First-principles data

According to SevenNet-l3i5 (machine-learned potential), Ti4N2AsSb (P-6m2) (remark: doubtful: it relaxed to a cell whose proportions differ from the given one's by over 8%) has a bulk modulus of 134 GPa.
According to PBEsol+DMFT, VCu (Pm-3m) has a largest lasting moment of a d shell in the paramagnet of 1.215 μB, a largest instantaneous moment of a d shell of 2.330 μB and a mass enhancement of the quasiparticles of 2.171.
According to r2SCAN meta-GGA, Pb4Si3C (P3m1) has a volume of 27.1 Å³ per atom.
At the rev-vdW-DF2 level, Ti$_{2}$NbZn$_{3}$ (P4/mmm, #123) (remark: doubtful: it includes the strain energy of another functional's geometry) shows a formation energy of -0.17 eV per atom.
According to SevenNet-l3i5 (machine-learned potential), Lu$_{3}$AgO$_{6}$ (P$\bar{1}$, #2) has a lowest optical phonon at the zone centre (negative if imaginary) of 87.23 cm⁻¹.
According to r2SCAN meta-GGA, ScPO$_{4}$ (scandium orthophosphate) (P2/c, #13) (remark: doubtful) has an electron effective mass of 1.26 electron masses.
At the HSE06 hybrid DFT level, CdIn2GeO6 (R-3) shows an electron effective mass of 0.22 electron masses.
At the DFT (PBEsol) level, InGaAlN3 (Cm) shows a formation energy of -0.65 eV per atom.